{"compound": "C on Si's site near the interface of nitrided SiO2 on 4H-SiC(11-20)", "system": "3.7 Å into the 4H-SiC from interface 1, at a site bonded to 4 C", "method": "r2SCAN", "remark": "one site in one model; shallow levels aren't counted", "stable charge state q for all Fermi levels in the 4H-SiC gap [e]": 0.00}
{"compound": "adsorbate-free wurtzite-structure ZnO(10-10)", "system": "ordered monolayer of the sulfonic acid C10H5F17O3S (R-SO3H → RSO3* + H*, R = 1H,1H,2H,2H-perfluorodecyl, H* on a surface anion), 1-molecule cell, 1.99 molecules/nm²", "method": "optB88-vdW on rev-vdW-DF2 geometries", "remark": "this kind of calculation missed its lab check; such changes were mostly too negative", "surface-dipole contribution to the work function change on coating (vacuum-level step, no band bending) [eV]": 0.81}
{"compound": "Al₂O₃ (amorphous, bare surface)", "system": "C atom (in CH3; bonded to 3 H, and to Al of the surface) of reacted InMe3 (split into C2H6In (on O) and CH3 (on Al)), areal coverage of 0.90 per square nanometer", "method": "r2SCAN ΔSCF on r2SCAN+rVV10 geometries", "remark": "not checked against measurements; one small patch, and a learned potential made the glass; other products may be lower", "ΔBE(C 1s) vs. C bonded to 3 H and In in InMe3(g) [eV]": -0.33, "initial-state contribution to the C 1s core-level binding-energy shift relative to C bonded to 3 H and In in gaseous InMe3 [eV]": 0.11, "screening contribution to the C 1s binding-energy shift relative to C bonded to 3 H and In in trimethylindium vapour [eV]": -0.44}
{"compound": "O vacancy with 2 added H atoms near the amorphous SiO₂/amorphous InGaZnO₄ interface", "system": "a-SiO₂ side of interface 2, d = 5.6 Å", "method": "r2SCAN", "remark": "one site in one model; the passivant doesn't stay bonded at the defect; includes a wider rearrangement of the stack; an unsure charge correction; its depth differs with its charge; not checked against measurements", "binding energy of 2 H relative to free atoms (positive = bound), with the Fermi level at the valence band maximum of amorphous InGaZnO₄ [eV]": 9.43, "binding energy against dissociation into 2 free H atoms (positive = bound), at EF = EV + Eg/2 of amorphous InGaZnO₄ [eV]": 7.92, "energy required to remove 2 H as free atoms, with EF at the CBM of amorphous InGaZnO₄ [eV]": 6.11}
{"compound": "bare NiSi(010), in the setting Pnma, whose b is the shortest axis", "system": "C atom (bonded to H and 2 C, and to Ni of the surface) of intact adsorbed pyrrole, coverage 0.89 per nm²", "method": "RPBE ΔSCF on r2SCAN+rVV10 geometries", "remark": "its lab check passed, but had no case like this; the thin slab distorts; the surface is metastable, as it has a lower form", "C 1s core-level binding energy (CLBE, Fermi-level reference, aligned to one measured peak) [eV]": 284.59}
{"compound": "the aqueous reaction NH2OH + GeH(OH)2(GeH3) → GeH(OH)2(ONH2) + GeH4", "system": "undissociated molecules at 1 mol/L in pure water, no explicit solvent", "method": "ωB97M-V/SMD//B3LYP-D4", "remark": "checked against only a few measurements", "ΔG of reaction (25 °C) [kJ/mol]": -9.8, "ΔE_rxn (electronic) [kJ/mol]": -3.0}
{"compound": "reaction Ru(CH3)Cp(CO)2* → Ru(CH2)Cp(CO)2* + H* on Ru(0001) precovered with 1.9 (Cp) per nm²", "system": "lateral cell area: 1.59 nm²", "method": "harmonic transition-state theory on rev-vdW-DF2", "remark": "this method missed its lab check on clean surfaces' barriers; may be too fast, as any rise to the separated fragments isn't counted", "base-10 logarithm of the forward reaction rate constant in s⁻¹ at 200 °C": 8.2, "base-10 logarithm of the forward reaction rate constant in s⁻¹ at 300 °C": 9.0, "base-10 logarithm of the forward reaction rate constant in s⁻¹ at 400 °C": 9.6, "log10 of the reactive uptake coefficient at 300 °C, excluding site blocking by the layer": 0.0}
{"compound": "TaN (tantalum nitride)", "space_group": "P-62m, hexagonal", "system": "interstitial Re diffusion", "method": "r2SCAN", "Bader charge of Re in the lowest-energy configuration [e]": -0.63, "μ(Re) in the lowest-energy state [μB]": 0, "ΔV_rel (ground state) [Å³]": 21.4, "shortest Re-N distance in the lowest-energy state [Å]": 2.15, "shortest Re-Ta distance in the lowest-energy state [Å]": 2.33}
{"compound": "Q³ α-cristobalite SiO₂(101) surface (4.9 SiOH nm⁻²)", "system": "band of the bend of CH bonded to two C and Hf (mixed with the C-C stretch of CH bonded to two C and Hf; the 3rd highest in wavenumber of 6 such; 2 modes per cell) at the reacting site before the step O-Hf(C5H5)(NMe2)(OH)* + H2O → O-Hf(C5H5)(OH)2* + HNMe2 (earlier: HfCp(NMe2)3 binds at O-H and loses NMe2 as HNMe2, then H2O replaces the grafted group's NMe2 with OH, releasing HNMe2), A_cell = 1.6 nm²", "method": "r2SCAN+rVV10", "fraction of the band's vibrational character from the assigned motion [%]": 77}
{"compound": "hydroxylated (-111) surface of monoclinic HfO₂ with 2.3 terminal and 2.3 bridging OH groups per nm²", "system": "Nb atom (bonded to 5 Cl, and to O of the surface) of intact adsorbed NbCl5, areal coverage of 0.76 per square nanometer", "method": "r2SCAN ΔSCF on r2SCAN+rVV10 geometries", "remark": "not checked against measurements; a bond of the surface opens; less sure, as electrons probably drifted into a level that the hole pulls down; less sure for a transition metal in a compound", "ΔEB(Nb 3d5/2) relative to Nb bound to 5 Cl in NbCl₅(g) [eV]": -1.97, "final-state contribution to the Nb 3d5/2 core-level shift relative to Nb bonded to 5 Cl in gas-phase NbCl₅ [eV]": -1.37}
{"compound": "bare Ir(111)", "system": "band of the bend of CH bonded to two C and Ir (mixed with the C-C stretch of CH bonded to two C and Ir; the 3rd highest in wavenumber of 5 such; 2 modes per cell) at the reacting site before the step C5H5* + H* → CpH (earlier: CpH dissociates at a bond to H), 1.0 nm² cell", "method": "r2SCAN+rVV10", "remark": "such values missed their lab check in r2SCAN+rVV10", "ω_harm (intensity-weighted mean) [1/cm]": 1065}
{"compound": "amorphous In-Ga-Zn oxide (In:Ga:Zn = 10:1:1)", "system": "In atom (neighbours O at 2.12, 2.17, 2.18, 2.21 and 2.39 Å; H at 1.82 Å; nearest metal Ga at 3.15 Å; 1.82 Å from the defect) at an O vacancy with one H 2.6 Å away (charge -1; as H on metal; the missing O was bonded to 3 In; the metals nearest to the vacant site are In at 1.9 Å, In at 2.2 Å, In at 2.3 Å, In at 2.9 Å and Zn at 3.2 Å)", "method": "LAK ΔSCF on r2SCAN geometries", "remark": "not checked against measurements; a learned potential made the glass; it may ionize in a larger cell; metals trap two of the electrons, and in HSE06 such forms are almost never as stable as charge +1; without the cell's charged background, about 0.2 eV higher per unit of positive charge", "indium 3d core-level binding energy minus its mean value in the film without defects [eV]": -0.37}
{"compound": "zinc blende ZnS", "space_group": "F-43m, cubic", "system": "interstitial Na atom (Naᵢ), most stable configuration on the diffusion path", "method": "r2SCAN", "remark": "not checked against measurements", "one third of the trace of the isotropic elastic dipole tensor, Tr(P)/3, in the +1 charge state with the Fermi energy at the valence-band edge (positive if the defect expands the lattice) [eV]": 8.1}
{"compound": "ZrB₂ (zirconium diboride)", "space_group": "P6/mmm, hexagonal", "system": "Ag diffusing by the vacancy mechanism, replacing zirconium, with a zirconium-site vacancy as its partner", "method": "optB86b-vdW on r2SCAN geometries", "remark": "not checked against measurements; may not be converged with the cell's size", "vacancy–solute binding energy, positive for attraction [eV]": 0.05}
{"compound": "C_O with added H near the a-HfO₂/a-InGaZnO₄ interface", "system": "a-InGaZnO₄ side of interface 1, d = 0.9 Å", "method": "r2SCAN", "remark": "one site in one model; includes a wider rearrangement of the stack; an unsure charge correction; not checked against measurements", "hydrogen binding energy (positive when bound, relative to the free atom) for a charge-conserving reaction at q = +4 [eV]": 2.18, "hydrogen binding energy (positive when bound, relative to the free atom) for a charge-conserving reaction at q = +3 [eV]": 4.07, "detachment energy of hydrogen as a free atom when the Fermi level lies at the conduction band edge of amorphous InGaZnO₄ [eV]": 3.15}
{"compound": "bare Mo(110)", "system": "C atom (bonded to 2 H, and to 3 Mo of the surface) of intact adsorbed CH2, coverage 0.89 per nm²", "method": "r2SCAN ΔSCF on r2SCAN+rVV10 geometries", "C 1s core-level binding energy (CLBE, Fermi-level reference, aligned to one measured peak) [eV]": 283.35}
{"compound": "WOF₄ + HI + H₂ thermal ALD of W on an W(110) substrate, reactants dosed in the order listed", "system": "doses: 10 Pa for 2 s then 100 Pa for 10 s then 100 Pa for 10 s, with 5 s purges", "method": "a mean-field microkinetic model on RPBE//rev-vdW-DF2 (worse than guessing on published processes)", "remark": "this model missed its lab check; saturation is unsure, as dense layers rebuild the surface; etching; that may be false, as this functional puts deposition too far uphill; etching may be this functional's error", "net areal density of W atoms added per cycle at 400 °C [atoms/nm²]": -0.22}
{"compound": "zinc-blende InP", "space_group": "F-43m", "system": "C on P's site next to C on P's site, charge +1, spin 1/2, about Cs symmetry, nucleus: C with 1 C at 1.26 Å and 1 In at 2.35 Å, part of the defect, 4.14 Å from the atom with the most spin", "method": "r2SCAN on HSE06 geometries", "remark": "this charge is never the stable one", "site spin magnetisation (Voronoi-cell integration) [electrons]": -0.002}
{"compound": "amorphous InGaZnO₄", "system": "Ga atom (bonded to 4 O; 3.19 Å from the defect) at an O vacancy (charge +2; the missing O was bonded to 1 In, 1 Ga and 2 Zn; nearest metals Zn at 1.9 Å, Ga at 2.0 Å, Zn at 2.4 Å, In at 2.5 Å and Ga at 3.2 Å)", "method": "r2SCAN", "remark": "not checked against measurements; a learned potential made the glass; without the cell's charged background, about 0.2 eV higher per unit of positive charge; with the core hole its sign may differ", "Ga 1s binding energy shift in the initial-state approximation, relative to the Ga mean in the pristine film [eV]": 0.00, "initial-state ΔBE(Ga 1s) vs. the same atom without the defect [eV]": 0.06}
{"compound": "non-crystalline In–Ga–Zn oxide with [In]:[Ga]:[Zn] = 2:1:3", "system": "Zn atom (bonded to 4 O and 1 H; to 5 O without the defect; 2.02 Å from the defect) at an O vacancy with one H 3.7 Å away (charge +1; as H on metal; the missing O was bonded to 3 In and 2 Zn; the metals nearest to the vacant site are Zn at 2.2 Å, In at 2.2 Å, In at 2.3 Å, In at 2.5 Å and Zn at 2.5 Å)", "method": "r2SCAN", "remark": "such values missed their lab check; a learned potential made the glass", "⁶⁷Zn quadrupolar coupling constant C_Q [MHz]": -27.4, "EFG tensor asymmetry": 0.33}
{"compound": "a regular Ge-Ge bond with added NH near the interface of nitrided GeO2 on Ge(001)", "system": "1.1 Å into the Ge from interface 2", "method": "HISS", "remark": "one site in one model; a metastable level in HSE06; a lower structure may be missing; a nearby site is lower; a lower state of another sort isn't counted; its rebonding leaves an atom further out short of a bond; the same calculation in HSE06 missed its lab check", "E(+2/+1) − EV, with EV of Ge [eV]": 0.22}
{"compound": "Mo₂C (dimolybdenum carbide)", "space_group": "Pbcn, orthorhombic", "system": "substitutional Ti on the Mo site (Ti_{Mo})", "method": "RPBE on r2SCAN geometries", "remark": "not checked against measurements", "Ti impurity formation energy, referenced to bulk Ti and bulk Mo [eV]": -1.30}
{"compound": "amorphous In-Ga-Zn oxide (In:Ga:Zn = 3:2:1)", "system": "O atom (of a hydroxyl; neighbours Ga at 2.02 Å (which has 5 O), In at 2.16 Å (5 O), In at 2.27 Å (6 O); H at 0.996 Å; 1.0 Å from the defect) at an O vacancy holding two H (charge +2; as one H on metal and a hydroxyl; the missing O was bonded to 2 In, 1 Ga and 1 Zn; nearest metals Zn at 1.8 Å, Ga at 1.9 Å, In at 2.8 Å, In at 2.8 Å and In at 3.2 Å)", "method": "HSE06 ΔSCF on r2SCAN geometries", "remark": "a learned potential made the glass; without the cell's charged background, about 0.2 eV higher per unit of positive charge", "oxygen 1s core-level binding energy minus its mean value in the film without defects [eV]": 1.82}
{"compound": "MoSi₂ (molybdenum disilicide)", "space_group": "I4/mmm, tetragonal", "system": "O bound to the Mo vacancy, O neighboring 3 Si, incl. Mo vacancy formation, μ_O from H₂O with H₂ as product, μ_Mo from pure Mo", "method": "RPBE on rescaled r2SCAN geometries", "remark": "not checked against measurements; vacancy energies converge slowly with the cell's size in this crystal", "dissolution energy neglecting zero-point vibrations [eV]": 4.34, "zero-point-corrected dissolution energy (zero-point term from r²SCAN) [eV]": 4.13}